DFT results

When H2 as a molecular interstitial in a low-density model of amorphous InGaZnO4 at 4.75 g/cm³ (Fermi level at the conduction band minimum, against H2 gas) is calculated with r2SCAN meta-GGA (remark: a learned potential made the glass; not checked against measurements), the standard deviation of the formation energy of intact H2 over void-adjacent sites in charge state 0 is 0.04 eV.